Calculations on Cs2SBr3I3 in #160 with DFT (PBEsol) (remark: doubtful) yield an electron effective mass of 0.29 m0. With DFT (PBEsol), we obtain for SnTi2SiO8 in Cmm2 an electron effective mass of 1.54 m0. With DFT (r2SCAN), we obtain for Na3AgS2 in Ibam (+1% biaxial strain in the (001) plane) an electron effective mass of 0.40 m0. With DFT (PBE), we obtain for Si5GeN8 in #6 (+3% biaxial strain in the (001) plane, other dimensions held) an electron effective mass of 0.41 m0. Calculations on SnGe2SiO8 in #12 (-0.5% biaxial strain in the (001) plane) with MS2 yield an electron effective mass of 0.26 m0. Calculations on WSTe in #8 (-0.8% uniaxial strain along [100]) with DFT-LDA (remark: doubtful) yield an electron effective mass of 0.54 m0. With DFT (PBE), we obtain for Nb2AgLiO6 in #146 an electron effective mass of 2.00 m0. Calculations on BiNaS2 in #166 (+1.6% biaxial strain in the (0001) plane) with PW91 yield an electron effective mass of 0.25 m0.